compound, space group, system, method, result
Cs4MgS3, P-1, -, r²SCAN, crystallographic density Dx 3.82 g/cm^3; formation energy ΔEcp relative to the most competing phases 32 meV per atom; E_coh per atom 3.04 eV atom⁻¹
SrIn2P2, R-3m, interstitial H, "the study of a defect (r²SCAN, against HSE06's band edges)", "defect formation energy (DFE) with EF at the center of the band gap, under defect-favoring growth conditions 1.60 eV"
AsS3, P4132, -, "r²SCAN+rVV10, without spin-orbit coupling, over all directions", me* 2.12 m_0
Na2ScHf2As3S2, I4/mmm, -, r²SCAN, bulk modulus 71 GPa